First-principles data

At the PBEsol+D3(BJ) level, Mg₂Si₂P₃As (C2, No. 5) (remark: doubtful: it includes the strain energy of another functional's geometry) shows a ΔHf of -0.35 eV per atom.

At the r²SCAN level, CsCaMnCl6 (C2) shows a highest spin magnetic moment among all atomic sites of 3.761 μ_B.

According to vdW-DF-cx, Ni₃AuZn₂ (P4/mmm, No. 123) has a density of states N(E) averaged over approximately EF ± 0.2 eV of 0.440 states/eV per atom.

At the PBEsol level, MgCdZnS₃ (101̄0) (P6₃mc, No. 186) (10.3 Å thick film) shows a specific surface energy of 0.75 J/m^2.

According to PBEsol, SrCaAg (1 1 0) (C2/m, No. 12) (8.1 Å thick film) has a mean nearest-neighbour distance of 3.044 angstrom, a vertical distance between the film's topmost and bottommost nuclei of 7.049 angstrom and a minimum nearest-neighbour distance of 2.885 angstrom.

According to HLE17, CsBH₄ (0 0 1) (F4̄3m, No. 216) (7.2 Å thick film) has a conduction band minimum below the vacuum level of 1.05 eV.

At the r2SCAN+rVV10 level, Cr incorporated on the Ga sublattice (CrGa) in hexagonal InGaO₃ (P6₃/mmc, No. 194) (1 of 6 replaced) shows a total magnetization of the cell of 3 μ_B and a highest spin magnetic moment among all atomic sites of 2.514 μ_B.

At the r²SCAN level, Bi incorporated on the Pd sublattice (BiPd) (11-fold site) in Pd₂Ge (P31m, No. 157) (1 of 18 replaced) shows a substitution energy of 2.17 eV.

According to PBEsol, Cd incorporated on the In sublattice (CdIn) (site 1 of 2) in ordered In₀.₅Al₀.₅N (Pmm2, No. 25) (1 of 12 replaced) (remark: doubtful: the moment doesn't fit the electron count, so bands are partly filled on this k-mesh) has a total magnetization of the cell of 0.777 μ_B and a highest spin magnetic moment among all atomic sites of 0.149 μ_B.

According to r²SCAN, ZrAg₂In (P4mm, No. 99) has an a of 3.208 angstrom, a c-axis length of 7.638 angstrom, a density of 8.908 g/cm3, a mean nearest-neighbour distance of 2.909 angstrom and a minimum nearest-neighbour distance of 2.854 angstrom.

According to r²SCAN, CsMgBi (1 0 0) (P4/nmm, No. 129) (7.5 Å thick film) has a specific surface energy of 0.36 J/m^2.

At the PBEsol+D3 level, a neutral Sr vacancy in BaSrPBr (R3m) (28-atom cell) shows a calculated maximum gap around the Fermi energy of 1.539 eV and a calculated E_LUMO − E_HOMO of 0.268 eV.

According to PBEsol, In substituting for Pb (next to 3 S and 3 Se) in Pb5S2Se2Te (Cm) (1 in 15) has a substitution energy of 0.55 eV.

At the PBEsol level, neutral C in an interstitial position (Cᵢ) in BaCu₂GaS₄ (I4̄2m, No. 121) (simulation box of 32 atoms) shows a density of states N(E) averaged over approximately EF ± 0.4 eV of 0.308 states/eV per atom.

According to HSE03, Pd₃Ni₇ (1 0 0) (C2/m, No. 12) (12.7 Å thick film) has a workfunction of 4.16 eV.

According to PBEsol, alpha-Mg₂C₃ (1 0 0) (10.5 Å thick film) has a conduction band minimum below the vacuum level of 3.50 eV.

According to PBEsol, Al₂B₂P₃As (P3m1, No. 156) has a ΔHf of -0.14 eV per atom.

According to BLYP, Au₃Al₂ (1 0 0) (Pnma, No. 62) (11.9 Å thick film) (remark: doubtful: it includes the strain energy of another functional's geometry) has a specific surface energy of 0.77 J/m^2.

According to HSE06, Cd substituting for Pd in B2 PdAl (Pm-3m) (1 in 16) (remark: doubtful) has a substitution energy of 2.57 eV.

According to HSE06, YZrGe (P4/nmm) (remark: doubtful: it includes the strain energy of another functional's geometry) has a ΔHf of -0.83 eV per atom.

According to PBEsol, a (11-20) film of BeZnS2 (about 7 Å thick ({110} on the underlying cubic axes), with O for the outermost S) has a mean nearest-neighbour distance of 1.916 angstrom, a thickness excluding van der Waals radii of 5.245 angstrom and a distance from a substituent to the closest unsubstituted atom of the slab of 1.523 angstrom.

According to r²SCAN, V₃CrSe₈ (R3̄m, No. 166) has a density of states N(E) averaged over approximately EF ± 0.4 eV of 0.514 states/eV per atom, a spin polarization around the Fermi energy of 75.18 % and a highest spin magnetic moment among all atomic sites of 2.794 μ_B.

According to AM05, RbLiH2Cl4 (I222) has an orientationally averaged effective hole mass (harmonic average) of 1.933 m_0.

At the LDA level, Se substituting for Ge in GeSb2Te4 (R3m) (1 in 4) shows a calculated E_LUMO − E_HOMO of 0.087 eV.

At the r2SCAN+D3(BJ) level, a sheet of Nb2WS5Se (Cm) (1 layer) shows a density of states N(E) averaged over approximately EF ± 0.2 eV of 0.625 states/eV per atom.

At the HISS level, a slab model of the (100) surface of Sr₂Ni₃ (ca. 8 Å thick, outermost strontium exchanged for calcium) shows a spin polarization around the Fermi energy of -1.72 % and a highest spin magnetic moment among all atomic sites of 0.942 μ_B.

At the r²SCAN level, In incorporated on the Ga sublattice (InGa) (site 1 of 2) in Zn₃Ga₂Ge₃N₈ (Cmm2, No. 35) (1 of 4 replaced) shows an a of 6.396 angstrom, a cell parameter along the b axis of 6.408 angstrom, a c-axis length of 9.218 angstrom, an average distance from the impurity site to the 4 nearest atoms of 2.135 angstrom and a relative change in volume per atom of 2.133 %.

At the TM level, Pd incorporated on the Rh sublattice (PdRh) (next to 1 Au and 6 La) in La₆Rh₂CoAu (R3, No. 146) (1 of 8 replaced) shows a density of states N(E) averaged over approximately EF ± 0.4 eV of 0.900 states/eV per atom.

According to PBEsol, Al incorporated on the Sn sublattice (AlSn) in Ti₂NbSn (Fm3̄m, No. 225) (1 of 8 replaced) has a density of states N(E) averaged over approximately EF ± 0.4 eV of 0.793 states/eV per atom.

At the r²SCAN level, Sr₄MgIn₃ (R3̄m, No. 166) shows a V/N of 34.0 Å³/atom.

According to TASK, Se substituting for P in Cd2Si2PAs3 (C2) (1 in 4) has a calculated maximum gap around the Fermi energy of 1.546 eV and a calculated E_LUMO − E_HOMO of 0.000 eV.

According to PET-OMAD-S (machine-learned potential), Ca₃Al₂Ge₄ (1 1 0) (C2/m, No. 12) (7.7 Å thick film) has a specific surface energy of 0.80 J/m^2.